HSE06 run on C13H11ClO4 [P-1] finished: calculated band-gap energy = 3.19 eV
r2SCAN+rVV10 run on BaSmAgS3 [Cmcm] finished: E_form = -1.92 eV atom⁻¹